- Zn6SSe2Te3 in Pm, -1.5% biaxial strain in the (001) plane: PET-OMat-S (machine-learned potential) volume 25 Å³/atom
- C2H6N4Se2 in P2_1/c: PET-MAD-S 1.6+D3(BJ) (machine-learned potential) volume 11 Å³/atom
- ordered Co3Al0.5Ga0.5Si2 in P6/mmm: r2SCAN meta-GGA (remark: doubtful) degree of spin polarisation around EF -40.05 %
- TiNbCo2Cu in Ama2: optPBE-vdW N(E) within ~0.4 eV of EF 0.859 states/eV per atom
- Ni2CoGaO6 in R3: HSE06 hybrid DFT magnetization M 0.2 Bohr magnetons per atom
- W2SnS5Te in Cm: HLE17 calculated band-gap energy 0.5 eV
- Ni3Au2AgPb2 in Amm2: r2SCAN meta-GGA (remark: doubtful: the average over energy may be far from the value at the Fermi level itself, and can even change the other way) N(E) within ~0.2 eV of EF 0.548 states/eV per atom
- ordered Mg0.25Zn0.75Te in P-4m2: DFT (PBEsol) bulk modulus B0 46 GPa